| compound | space group | theory | theoretical band gap [eV] |
|---|---|---|---|
| Al3InSb4 | #121 | HSE06 hybrid DFT | 1.60 |